formula & system & method & remark & result \\
\hline
N in place of one Si atom in the top plane of the Mo/Si-terminated tetragonal MoSi2(110) surface & optimized geometry has N off its nominal site & rev-vdW-DF2 & - & height of N relative to the top atomic plane of the clean surface 0.09 Å; distance of N from the ideal lattice position 1.14 Å; distance from the nitrogen atom to its nearest silicon neighbor 1.74 Å; distance from the nitrogen atom to its nearest molybdenum neighbor 2.16 Å; N Bader charge -1.65 e; maximum host-atom displacement 0.33 Å \\
atomic N on the Al-terminated θ-CuAl2(001) surface & 1.4 N/nm², most stable site & rev-vdW-DF2 & - & height of N relative to the top atomic plane of the clean surface 1.06 Å; distance from the nitrogen atom to its nearest aluminum neighbor 1.84 Å; N Bader charge -2.22 e \\
Al3Ti(110) slab with one N atom substituted at the Ti site 4.0 Å below its Al-terminated surface & optimized geometry has N off its nominal site & rev-vdW-DF2 & - & height of N relative to the top atomic plane of the clean surface -5.32 Å; distance of N from the ideal lattice position 1.83 Å; distance from the nitrogen atom to its nearest aluminum neighbor 1.93 Å; distance from the nitrogen atom to its nearest titanium neighbor 1.98 Å; N Bader charge -2.30 e; maximum host-atom displacement 0.21 Å \\
N* on Mo(111) & 1.9 N/nm², most stable site & rev-vdW-DF2 & - & height of N relative to the top atomic plane of the clean surface 0.36 Å; distance from the nitrogen atom to its nearest molybdenum neighbor 2.05 Å; N Bader charge -1.26 e \\
N in place of one Ti atom in the top plane of the Si/Ti-terminated C54-TiSi2(131) surface & a < b < c setting, N relaxes off-site & rev-vdW-DF2 & metastable, as the impurity lies lower away from the site & height of N relative to the top atomic plane of the clean surface -0.55 Å; distance of N from the ideal lattice position 1.32 Å; distance from the nitrogen atom to its nearest silicon neighbor 1.72 Å; N Bader charge -1.96 e; maximum host-atom displacement 0.17 Å \\
atomic nitrogen incorporated interstitially just below the (111)-oriented Ir surface & adsorbate density 10.3 N nm⁻² (6/cell), lowest-energy position of the weakest-bound atom for depths from 2.15 to 4.3 Å, remaining adsorbates on the surface & rev-vdW-DF2 & - & height of N relative to the top atomic plane of the clean surface -2.72 Å; distance from the nitrogen atom to its nearest iridium neighbor 1.91 Å; distance from N to its nearest N neighbor in the adlayer 4.22 Å; N Bader charge -0.81 e \\
saddle point for N migration into the Al/Sc-terminated (111) surface of Al3Sc & between the most favorable on-surface site and the most favorable site in the first 2.15 Å below the surface, 1.1 N atoms/nm² & rev-vdW-DF2 & - & height of N relative to the top atomic plane of the clean surface -0.66 Å; distance from the nitrogen atom to its nearest aluminum neighbor 1.87 Å; distance from the nitrogen atom to its nearest scandium neighbor 2.02 Å; N Bader charge -2.15 e \\
atomic nitrogen incorporated interstitially just below the (111)-oriented Cu surface & N areal density 2.0 nm⁻², energetically preferred site in the top 2.15 Å of the solid & rev-vdW-DF2 & - & height of N relative to the top atomic plane of the clean surface -0.76 Å; distance from the nitrogen atom to its nearest copper neighbor 1.88 Å; N Bader charge -1.10 e \\
N in place of one Rh atom 4.0 Å below the Rh(110) surface & N relaxes off the site & rev-vdW-DF2 & - & height of N relative to the top atomic plane of the clean surface -2.47 Å; distance of N from the ideal lattice position 2.03 Å; distance from the nitrogen atom to its nearest rhodium neighbor 1.96 Å; N Bader charge -0.77 e; maximum host-atom displacement 0.15 Å \\
N_W defect 5.1 Å beneath the Si-terminated surface of tetragonal WSi2(112) & optimized geometry has N off its nominal site & rev-vdW-DF2 & - & height of N relative to the top atomic plane of the clean surface -4.59 Å; distance of N from the ideal lattice position 1.25 Å; distance from the nitrogen atom to its nearest silicon neighbor 1.75 Å; N Bader charge -2.29 e; maximum host-atom displacement 0.55 Å \\
one N atom filling a single Al vacancy 4.3 Å beneath the Al/Rh-terminated (110) facet of RhAl & optimized geometry has N off its nominal site & rev-vdW-DF2 & - & height of N relative to the top atomic plane of the clean surface -3.25 Å; distance of N from the ideal lattice position 1.54 Å; distance from the nitrogen atom to its nearest aluminum neighbor 1.83 Å; distance from the nitrogen atom to its nearest rhodium neighbor 2.05 Å; N Bader charge -1.22 e; maximum host-atom displacement 0.38 Å \\
atomic N on the Si-terminated ZrSi2(021) surface & axes c < a < b, 1.6 N atoms/nm², most stable site & rev-vdW-DF2 & - & height of N relative to the top atomic plane of the clean surface 0.23 Å; distance from the nitrogen atom to its nearest silicon neighbor 1.78 Å; N Bader charge -2.02 e \\
subsurface interstitial N under the Al-terminated RuAl(100) surface & 1.4 N atoms/nm², most stable site up to 2.15 Å deep & rev-vdW-DF2 & - & height of N relative to the top atomic plane of the clean surface -1.23 Å; distance from the nitrogen atom to its nearest aluminum neighbor 1.86 Å; distance from the nitrogen atom to its nearest ruthenium neighbor 2.08 Å; N Bader charge -1.66 e \\